Computed values

ZrSnS4 (space group P3m1), In substituting for Sn, 1 in 4; DFT-LDA (remark: doubtful: the moment doesn't fit the electron count, so bands are partly filled on this k-mesh); cell spin magnetic moment: 0.562 μB; maximum local spin moment: 0.058 μB
HfZr2S5Se (space group P3m1), Br_{Se}, 1 in 4; HSE06 hybrid DFT (remark: doubtful); cell spin magnetic moment: 0.500 μB; maximum local spin moment: 0.077 μB
TaNbO5 (space group P1), Mo_{Nb}, 1 in 4; GGA-PBE (remark: doubtful); cell spin magnetic moment: 1 μB
Si6C5Ge (space group R3), neutral V_{Si} (site 1 of 4), 24-atom cell; GGA-PBEsol (remark: doubtful: the moment doesn't fit the electron count, so bands are partly filled on this k-mesh); cell spin magnetic moment: 1.172 μB; maximum local spin moment: 0.135 μB
ordered MoS0.25Se1.75 (space group P3m1), Sb_{Se} (site 4 of 7), 1 in 21; PBE+D3(BJ) (remark: doubtful); cell spin magnetic moment: 0.478 μB; maximum local spin moment: 0.075 μB
ordered GaSe0.875S0.125 (space group P3m1), As_{Se} (site 4 of 7), 14.3% As; PBE+D3(BJ) (remark: doubtful); cell spin magnetic moment: 0.100 μB; maximum local spin moment: 0.017 μB
ordered Mg0.5Cd0.5S (space group P4/mmm), P_{S} (next to 2 Cd and 4 Mg), 1 in 16; r2SCAN meta-GGA (remark: doubtful: the moment doesn't fit the electron count, so bands are partly filled on this k-mesh); cell spin magnetic moment: 0.629 μB; maximum local spin moment: 0.141 μB
NaReO4 (space group C2/c), neutral V_{Na}, 24-atom cell; GGA-PBEsol (remark: doubtful: it relaxed to a cell whose proportions differ from the given one's by over 8%); cell spin magnetic moment: 0.999 μB; maximum local spin moment: 0.066 μB